Calculated properties

1. Si-N bond breaking by acid hydrolysis (H3O⁺, aqueous) in the Si(CH3)(NH2)2-NHSiH3 cluster model of SiCN, 1 M etchant, 3 more waters treated explicitly, associative channel: r2SCAN-D4/SMD//B3LYP-D4 (remark: this method missed its lab check; the change with temperature is unreliable; probably overstates the barrier, as another protonated group would leave first; ωB97M-V's Si-N barriers are far below those from measured etch rates) log10 of the per-bond transition state theory rate in s⁻¹ at 80 °C in 1 M etchant 3.6, log10 of the per-bond transition state theory rate in s⁻¹ at 160 °C in 1 M etchant 5.1
2. aqueous cleavage of the Si-O bond of SiF-O at a corner of the cube Si8O12, whose other corners bear H (a cluster model of SiO2) by H3PO4, 1 M etchant, 3 more waters treated explicitly, associative channel: PBE0-D3(BJ)/SMD//B3LYP-D4 (remark: this method missed its lab check; the change with temperature is unreliable) log10 of the per-bond transition state theory rate in s⁻¹ at 80 °C in 1 M etchant 0.5, log10 of the per-bond transition state theory rate in s⁻¹ at 160 °C in 1 M etchant 0.7
3. Si–N bond-breaking reaction between OH⁻ and a cluster mimicking silicon nitride (Si(NH2)3-NHSi(OH)3) under aqueous conditions, 1 M etchant, 3 more waters treated explicitly, associative channel: PBE0-D3(BJ)/SMD//B3LYP-D4 (remark: this method missed its lab check; the change with temperature is unreliable; ωB97M-V's Si-N barriers are far below those from measured etch rates) log10 of the per-bond transition state theory rate in s⁻¹ at 80 °C in 1 M etchant 4.2
4. H3O⁺-promoted Si–O hydrolysis of the PSG cluster model SiF3-OPO(OH)2 in water, 1 M etchant, 3 more waters treated explicitly, associative channel: LC-ωPBE-D3(BJ)/SMD//B3LYP-D4 (remark: this method missed its lab check; the change with temperature is unreliable; probably too high, as the hydronium must stay beside the bond) log10 of the per-bond transition state theory rate in s⁻¹ at 80 °C in 1 M etchant 6.7, log10 of the per-bond transition state theory rate in s⁻¹ at 160 °C in 1 M etchant 5.8
5. aqueous cleavage of the Zn-O bond of Zn(OH)(H2O)2-OZn(OH)(H2O)2 (a cluster model of an oxide of In, Ga, Zn or Sn, such as IGZO or ITO) by H2O2 (keeping its O-O bond), 3 extra explicit H2O, [etchant] = 1 M, incoming ligand coordinates to the metal first: r2SCAN-D4/SMD//B3LYP-D4 (remark: this method missed its lab check; the change with temperature is unreliable; the metal has fewer neighbors than in many solids, so may react far more easily than its film; the metal may hold too few waters; ωB97M-V's barriers on metals are below measured ones; forms with a further bridge, which can be much lower, were left out) log10 of the per-bond transition state theory rate in s⁻¹ at 80 °C in 1 M etchant 9.0
6. OH⁻-induced splitting of Si(CH3)2(NH2)-NHSiH3 (SiCN model cluster) at its Si–N bond under aqueous conditions, 1 M etchant, 3 more waters treated explicitly, associative channel: PBE0-D3(BJ)/SMD//B3LYP-D4 (remark: this method missed its lab check; the change with temperature is unreliable; ωB97M-V's Si-N barriers are far below those from measured etch rates) log10 of the per-bond transition state theory rate in s⁻¹ at 80 °C in 1 M etchant -1.4
7. the aqueous cleavage of the Si-Si bond of Si(SiH3)(CH3)(OH)-SiH3 (a cluster model of silicon with carbon) by OH⁻, 3 further explicit waters, etchant at 1 mol/L, associative path: DLPNO-CCSD(T)/CBS//B3LYP-D4 plus ωB97M-V/SMD solvation (remark: this method missed its lab check; the change with temperature is unreliable; B3LYP-D4 and ωB97M-V disagree, so the saddle may be misplaced) log10 of the per-bond transition state theory rate in s⁻¹ at 80 °C in 1 M etchant 3.7
8. the aqueous cleavage of the Si-O bond of Si(CH3)(OH)2-OSiH3 (a cluster model of a low-k organosilicate) by water (helped by F⁻), 3 further explicit waters, etchant at 1 mol/L, associative path: LC-ωPBE-D3(BJ)/SMD//B3LYP-D4 (remark: this method missed its lab check; the change with temperature is unreliable; a lower path may exist) log10 of the per-bond transition state theory rate in s⁻¹ at 80 °C in 1 M etchant -4.5
9. the aqueous oxidation of the Ge-H bond of GeH(GeH3)2-H (a cluster model of germanium) by H2O2, 3 further explicit waters, etchant at 1 mol/L, one-step oxidation: ωB97M-V/C-PCM//B3LYP-D4 (remark: this method missed its lab check; the change with temperature is unreliable; B3LYP-D4 and ωB97M-V disagree, so the saddle may be misplaced; probably too high, as this functional overestimates saddles with a long O-O bond; ωB97M-V's barriers for Ge and SiGe are far above those from measured etch rates) log10 of the per-bond transition state theory rate in s⁻¹ at 80 °C in 1 M etchant -14.1
10. the aqueous cleavage of the Sn-O bond of Sn(OH)3-OSn(OH)3 (a cluster model of SnO2) by HO2⁻ (keeping its O-O bond), 3 further explicit waters, etchant at 1 mol/L, a path on which the metal first binds the new group: LC-ωPBE-D3(BJ)/SMD//B3LYP-D4 (remark: this method missed its lab check; the change with temperature is unreliable; the metal has fewer neighbors than in many solids, so may react far more easily than its film; the metal may hold too few waters; ωB97M-V's barriers on metals are below measured ones; forms with a further bridge, which can be much lower, were left out) log10 of the per-bond transition state theory rate in s⁻¹ at 80 °C in 1 M etchant 7.4
11. aqueous cleavage of the Si-O bond of Si(OSiH3)2(CH3)-OSiH3 (a cluster model of a low-k organosilicate) by water (helped by F⁻), 1 M etchant, 3 more waters treated explicitly, associative channel: ωB97M-V/C-PCM//B3LYP-D4 (remark: this method missed its lab check; the change with temperature is unreliable) log10 of the per-bond transition state theory rate in s⁻¹ at 80 °C in 1 M etchant -3.2
12. HBr-mediated In–O bond scission in the In2O3 model cluster In(OH)2(H2O)-OIn(OH)2(H2O) in water, 3 additional explicit water molecules, 1 M preassociated etchant, incoming ligand binds to the metal first: LC-ωPBE-D3(BJ)/SMD//B3LYP-D4 (remark: this method missed its lab check; the change with temperature is unreliable; a structure keeps a stray imaginary mode; the metal has fewer neighbors than in many solids, so may react far more easily than its film; the metal may hold too few waters; ωB97M-V's barriers on metals are below measured ones; forms with a further bridge, which can be much lower, were left out) decadic logarithm of the Eyring–Polanyi rate per bond in s⁻¹ at 80 °C with the pre-formed etchant complex at 1 mol dm⁻³ 7.9
13. aqueous cleavage of the Ga-N bond of [Ga(OH)3-NH2]⁻ (a cluster model of GaN in an alkali) by F⁻, 3 extra explicit H2O, [etchant] = 1 M, incoming ligand coordinates to the metal first: PBE0-D3(BJ)/SMD//B3LYP-D4 (remark: this method missed its lab check; the change with temperature is unreliable; continuum solvation is poor at so high a charge; the metal has fewer neighbors than in many solids, so may react far more easily than its film; the metal may hold too few waters; ωB97M-V's barriers on metals are below measured ones) log10 of the per-bond transition state theory rate in s⁻¹ at 80 °C in 1 M etchant 4.6
14. Si cluster model SiH2(SiH3)-H undergoing Si-H oxidation by H2O2 in water, one-step oxidation, [etchant] = 1 M, 3 extra explicit H2O: DLPNO-CCSD(T)/CBS//B3LYP-D4 plus ωB97M-V/SMD solvation (remark: this method missed its lab check; the change with temperature is unreliable) log10 of the per-bond transition state theory rate in s⁻¹ at 80 °C in 1 M etchant -10.4
15. reaction In(OH)2(H2O)-AsH2 + CH3COOH (aq, In-As cleavage, InAs cluster model), 3 extra explicit H2O, [etchant] = 1 M, incoming ligand coordinates to the metal first: PBE0-D3(BJ)/SMD//B3LYP-D4 (remark: this method missed its lab check; the change with temperature is unreliable; the metal has fewer neighbors than in many solids, so may react far more easily than its film; the metal may hold too few waters; ωB97M-V's barriers on metals are below measured ones) log10 of the per-bond transition state theory rate in s⁻¹ at 80 °C in 1 M etchant 0.0
16. aqueous cleavage of the Ge-Ge bond of GeH3-GeH3 (a cluster model of germanium) by HF, 3 additional explicit water molecules, 1 M etchant, direct pathway without adduct formation: DLPNO-CCSD(T)/CBS//B3LYP-D4 plus ωB97M-V/SMD solvation (remark: this method missed its lab check; the change with temperature is unreliable; ωB97M-V's barriers for Ge and SiGe are far above those from measured etch rates) log10 of the per-bond transition state theory rate in s⁻¹ at 80 °C in 1 M etchant -13.7
17. cleavage of the Si–H bond in the SiGe cluster model Si(GeH3)2(SiH3)–H by HF in aqueous solution, 1 M etchant, 3 more waters treated explicitly, associative channel: ωB97M-V/C-PCM//B3LYP-D4 (remark: this method missed its lab check; the change with temperature is unreliable) log10 of the per-bond transition state theory rate in s⁻¹ at 80 °C in 1 M etchant -3.5
18. aqueous cleavage of the Si-N bond of Si(NH2)2-NH in the ring Si(NH2)2NH(SiH2NH) (a cluster model of silicon nitride) by water, associative pathway in pure water, 3 extra explicit H2O: ωB97M-V/C-PCM//B3LYP-D4 (remark: this method missed its lab check; the change with temperature is unreliable; ωB97M-V's Si-N barriers are far below those from measured etch rates) log10 k (Eyring, per bond, k in s⁻¹, 80 °C, pure water) 0.0, log10 k (Eyring, per bond, k in s⁻¹, 160 °C, pure water) 0.9
19. V-O bond breaking by HF(aq) plus H3O⁺(aq) in V2O5 modeled as a VO(OH)2-OVO(OH)2 cluster, 3 additional explicit water molecules, 1 M preassociated etchant, incoming ligand binds to the metal first: ωB97M-V/C-PCM//B3LYP-D4 (remark: this method missed its lab check; the change with temperature is unreliable; the metal has fewer neighbors than in many solids, so may react far more easily than its film; the metal may hold too few waters; ωB97M-V's barriers on metals are below measured ones; forms with a further bridge, which can be much lower, were left out) decadic logarithm of the Eyring–Polanyi rate per bond in s⁻¹ at 80 °C with the pre-formed etchant complex at 1 mol dm⁻³ 2.7
20. oxidation in water of the germanium–hydrogen bond of Ge(GeH3)(OH)2-H, a cluster representing germanium, by H2O2, one-step oxidation, [etchant] = 1 M, 3 extra explicit H2O: LC-ωPBE-D3(BJ)/SMD//B3LYP-D4 (remark: this method missed its lab check; the change with temperature is unreliable; B3LYP-D4 and ωB97M-V disagree, so the saddle may be misplaced; ωB97M-V's barriers for Ge and SiGe are far above those from measured etch rates) log10 of the per-bond transition state theory rate in s⁻¹ at 80 °C in 1 M etchant -16.5
21. bond-cleaving attack of water, assisted by H3PO4, on the Si–O bond of the SiON cluster model Si(NH2)(OH)2-OSiH3 in the aqueous phase, 1 M etchant, 3 more waters treated explicitly, associative channel: ωB97M-V/C-PCM//B3LYP-D4 (remark: this method missed its lab check; the change with temperature is unreliable; probably overstates the barrier, as another protonated group would leave first) log10 of the per-bond transition state theory rate in s⁻¹ at 80 °C in 1 M etchant 4.5, log10 of the per-bond transition state theory rate in s⁻¹ at 160 °C in 1 M etchant 3.9
22. aqueous cleavage of the P-O bond of PO(OH)2-OPO(OH)2 (a cluster model of phosphosilicate glass) by HF with H3O⁺, extra explicit H2O: 3, etchant: 1 mol/L, preassociated, mechanism: associative: r2SCAN-D4/SMD//B3LYP-D4 (remark: this method missed its lab check; the change with temperature is unreliable) decadic logarithm of the Eyring–Polanyi rate per bond in s⁻¹ at 80 °C with the pre-formed etchant complex at 1 mol dm⁻³ 2.2
23. HF2⁻-induced splitting of GeF3-SnH3 (GeSn model cluster) at its Ge–Sn bond under aqueous conditions, 1 M etchant, 3 more waters treated explicitly, associative channel: PBE0-D3(BJ)/SMD//B3LYP-D4 (remark: this method missed its lab check; the change with temperature is unreliable; B3LYP-D4 and ωB97M-V disagree, so the saddle may be misplaced) log10 of the per-bond transition state theory rate in s⁻¹ at 80 °C in 1 M etchant -5.6
24. aqueous HF/acetic acid etch step that breaks the Si-O bond of the SiO2 model cluster Si(OH)3-OSiH3, extra explicit H2O: 3, etchant: 1 mol/L, preassociated, mechanism: associative: PBE0-D3(BJ)/SMD//B3LYP-D4 (remark: this method missed its lab check; the change with temperature is unreliable) decadic logarithm of the Eyring–Polanyi rate per bond in s⁻¹ at 80 °C with the pre-formed etchant complex at 1 mol dm⁻³ 4.3
25. reaction of HF2⁻(aq) with the low-k SiOCH model cluster Si(OSiH3)(CH3)2-OSiH3 that cleaves the Si–O bond, 1 M etchant, 3 more waters treated explicitly, associative channel: PBE0-D3(BJ)/SMD//B3LYP-D4 (remark: this method missed its lab check; the change with temperature is unreliable) log10 of the per-bond transition state theory rate in s⁻¹ at 80 °C in 1 M etchant -1.6
26. the aqueous cleavage of the Ta-O bond of TaO(OH)2-OTaO(OH)2 (a cluster model of Ta2O5) by HBr, 3 further explicit waters, etchant at 1 mol/L, its parts already together, a path on which the metal first binds the new group: PBE0-D3(BJ)/SMD//B3LYP-D4 (remark: this method missed its lab check; the change with temperature is unreliable; the metal has fewer neighbors than in many solids, so may react far more easily than its film; the metal may hold too few waters; ωB97M-V's barriers on metals are below measured ones; forms with a further bridge, which can be much lower, were left out) decadic logarithm of the Eyring–Polanyi rate per bond in s⁻¹ at 80 °C with the pre-formed etchant complex at 1 mol dm⁻³ 4.4
27. HF-mediated Ga–As bond scission in the GaAs model cluster GaCl2(H2O)-AsH2 in water, 3 extra explicit H2O, [etchant] = 1 M, incoming ligand coordinates to the metal first: ωB97M-V/C-PCM//B3LYP-D4 (remark: this method missed its lab check; the change with temperature is unreliable; the metal has fewer neighbors than in many solids, so may react far more easily than its film; the metal may hold too few waters; ωB97M-V's barriers on metals are below measured ones) log10 of the per-bond transition state theory rate in s⁻¹ at 80 °C in 1 M etchant 2.6
28. the aqueous cleavage of the Si-O bond of Si(OSiH3)F2-OSiH3 (a cluster model of SiO2) by H2PO4⁻, 3 further explicit waters, etchant at 1 mol/L, associative path: PBE0-D3(BJ)/SMD//B3LYP-D4 (remark: this method missed its lab check; the change with temperature is unreliable) log10 of the per-bond transition state theory rate in s⁻¹ at 80 °C in 1 M etchant 4.2, log10 of the per-bond transition state theory rate in s⁻¹ at 160 °C in 1 M etchant 3.8
29. the aqueous cleavage of the Ge-Si bond of GeH(SiH3)F-SiH3 (a cluster model of SiGe) by HF, 3 further explicit waters, etchant at 1 mol/L, associative path: ωB97M-V/C-PCM//B3LYP-D4 (remark: this method missed its lab check; the change with temperature is unreliable; ωB97M-V's barriers for Ge and SiGe are far above those from measured etch rates) log10 of the per-bond transition state theory rate in s⁻¹ at 80 °C in 1 M etchant -12.9
30. H3PO4-assisted hydrolysis of the Ge–Si bond in the SiGe cluster model GeH2(SiH3)-SiH3 in aqueous solution, 3 additional explicit water molecules, 1 M etchant, direct pathway without adduct formation: LC-ωPBE-D3(BJ)/SMD//B3LYP-D4 (remark: this method missed its lab check; the change with temperature is unreliable; ωB97M-V's barriers for Ge and SiGe are far above those from measured etch rates) log10 of the per-bond transition state theory rate in s⁻¹ at 80 °C in 1 M etchant -19.8, log10 of the per-bond transition state theory rate in s⁻¹ at 160 °C in 1 M etchant -15.5
31. the aqueous cleavage of the Si-N bond of Si(NHSiH3)2F-NHSiH3 (a cluster model of silicon nitride) by acid hydrolysis with H3O⁺, 3 further explicit waters, etchant at 1 mol/L, associative path: LC-ωPBE-D3(BJ)/SMD//B3LYP-D4 (remark: this method missed its lab check; the change with temperature is unreliable; ωB97M-V's Si-N barriers are far below those from measured etch rates) log10 of the per-bond transition state theory rate in s⁻¹ at 80 °C in 1 M etchant 3.9, log10 of the per-bond transition state theory rate in s⁻¹ at 160 °C in 1 M etchant 3.9
32. HF-mediated Si–Ge bond scission in the SiGe model cluster Si(OH)3-GeH3 in water, 1 M etchant, 3 more waters treated explicitly, associative channel: LC-ωPBE-D3(BJ)/SMD//B3LYP-D4 (remark: this method missed its lab check; the change with temperature is unreliable; ωB97M-V's barriers for Ge and SiGe are far above those from measured etch rates) log10 of the per-bond transition state theory rate in s⁻¹ at 80 °C in 1 M etchant 0.6